- α-Al2O3 [R-3c], Se on O's site, charge +1, spin 1/2, about C2 symmetry, nucleus: Al with 6 O at 1.85 to 2.04 Å, 4.74 Å from the atom with the most spin, mean of 2 alike: r2SCAN on HSE06 geometries (remark: this charge is never the stable one) quadrupole coupling eQVzz/h of ²⁷Al 3.01 MHz, net spin on the atom (in its Voronoi cell) 0.005 electrons
- AlN (aluminum nitride), Li–H defect pair (Li(Al)–Hᵢ), charge 0, spin 1/2, about Cs symmetry, nucleus: Al with 4 N at 1.87 to 1.89 Å, 1.89 Å from the atom with the most spin, mean of 2 alike: DD-PBE0 on HSE06 geometries quadrupole coupling eQVzz/h of ²⁷Al 3.91 MHz, net spin on the atom (in its Voronoi cell) -0.002 electrons